Computed values

When Zn8Ta7O28P (No. 8) is calculated with r2SCANh, the ΔHf is -2.5 eV per atom.
When Li2RbPSe4 (No. 121) is calculated with r2SCAN+rVV10, the ΔHf is -1.0 eV per atom.
When SnCdTl2Te4 (No. 121) is calculated with HSE06+D3, the ΔHf is -0.4 eV per atom.
We ran r2SCAN+rVV10 on WHg12Mg3S16 (No. 217) and found that its ΔHf is -0.4 eV per atom.
When Mo3Pd13 (Amm2) is calculated with DFT-r2SCAN, the ΔHf is -0.1 eV per atom.
We ran r2SCAN+rVV10 on ZnMg2S3 (No. 36) and found that its ΔHf is -1.4 eV per atom.
When MoS2 (P63/mmc) is measured, the formation enthalpy is -275 kJ/mol (298 K). When 3R-MoS2 (R3m) is calculated with r2SCAN+rVV10, the ΔHf is -1.0 eV per atom.
We ran DFT-r2SCAN on SnCaLi2O4 (No. 121) and found that its ΔHf is -2.3 eV per atom.
When Sn4AgSe8 (No. 166) is calculated with r2SCAN+rVV10, the ΔHf is -0.4 eV per atom.
When Cd2AsCl2 (No. 14) is calculated with r2SCAN+rVV10, the ΔHf is -0.9 eV per atom.
We ran DFT-r2SCAN on HfTaRu2 (Fm-3m) and found that its ΔHf is -0.6 eV per atom.
We ran DFT-HSE06 on BeCd3Te4 (No. 215) and found that its ΔHf is -0.5 eV per atom.